Calculated properties

According to HSE06 ΔSCF on r²SCAN geometries, a Ga atom (with a share of the trapped electrons; neighbours O at 1.81, 1.87 and 1.93 Å; nearest metal In at 2.90 Å; 1.49 Å from the defect) at an O vacancy (charge 0; the missing O was bonded to 3 In and 1 Ga; nearest metals Ga at 1.5 Å, In at 1.8 Å, In at 2.3 Å, In at 2.8 Å and In at 3.8 Å) in amorphous In-Ga-Zn oxide (In:Ga:Zn = 4:1:1) (remark: not checked against measurements; a learned potential made the glass) has a gallium 2p core-level binding energy minus its mean value in the film without defects of -0.22 eV.

According to B3LYP-D4/C-PCM, the aqueous cleavage of the Si-O bond of Si(OSiH3)(OH)F-OSiH3 (a cluster model of SiO2) by H3PO4 (3 further explicit waters, etchant at 1 mol/L, associative path) (remark: this method missed its lab check) has a Gibbs free energy rise ΔG (25 °C, between the two barrier-defining points of ωB97M-V) of 52.4 kJ/mol.

According to ωB97M-V//ωB97X-D3(BJ), the gas-phase dissociative electron attachment e⁻ + ZrCpH2 → ZrCpH⁻ + H (remark: not checked against measurements; a ground state's spin is unsure) has a reaction threshold energy from thermochemistry at 0 K of 2.59 eV.

At the ωB97M-V//ωB97X-D3(BJ) level, gaseous InBr (name: indium monobromide) (remark: not checked against measurements) shows a vertical ionisation energy (VIE) of 9.21 eV, an IE_ad of 9.21 eV, an EA_v of 0.41 eV, an electron affinity E(optimized neutral) − E(optimized anion) of 0.54 eV and a negative-ion vertical detachment energy of 0.60 eV.